Task: estimate the HSEsol result for a neutral vacancy on the O sublattice (VO) (next to 6 Zn) in monoclinic MgZn₅O₆ (C2/m) (supercell size: 36 atoms).
Answer: calculated width of the largest electronic gap close to EF 2.250 eV and calculated E_gap (HOMO-LUMO) 2.250 eV

Task: estimate the DD-r2SCANH result for a neutral vacancy on the Ba sublattice (VBa) in trigonal BaAlSnH (P3m1) (supercell size: 36 atoms).
Answer: calculated width of the largest electronic gap close to EF 0.725 eV and highest spin moment of any atom 0.219 Bohr magnetons

Q: What does r2SCAN+rVV10 give for a neutral O vacancy (site 2 of 2) in Sc2PbZrO6 (R3) (30-atom cell)?
A: The calculated width of the largest electronic gap close to EF is 1.827 eV and the calculated E_gap (HOMO-LUMO) is 1.011 eV.

Q: What does SCAN give for a neutral vacancy on the Zr sublattice (VZr) in a sheet of Hf₂ZrS₄Se₂ (supercell size: 36 atoms) (remark: doubtful: the moment doesn't fit the electron count, so bands are partly filled on this k-mesh)?
A: The calculated width of the largest electronic gap close to EF is 1.108 eV and the calculated E_gap (HOMO-LUMO) is 0.000 eV.

Q: What does CAM-B3LYP give for S substituting for I in Sr2OI2 (Ibam) (1 in 12) (remark: doubtful)?
A: The calculated width of the largest electronic gap close to EF is 4.878 eV.

Task: estimate the HSE06 result for P replacing N (PN) in tetragonal Ba₃ZnN₂O (P4/mmm) (site fraction 1/8).
Answer: calculated width of the largest electronic gap close to EF 1.638 eV and calculated E_gap (HOMO-LUMO) 1.638 eV

Q: What does HSE06 give for Cl replacing S (ClS) (site 1 of 3) in monoclinic Zn₂SSe (Cm) (site fraction 1/9)?
A: The calculated width of the largest electronic gap close to EF is 2.068 eV and the calculated E_gap (HOMO-LUMO) is 0.000 eV.

Task: estimate the DD-RSH-CAM result for monoclinic Sn₄PtS₉Se (Cm).
Answer: calculated width of the largest electronic gap close to EF 2.495 eV and calculated E_gap (HOMO-LUMO) 2.495 eV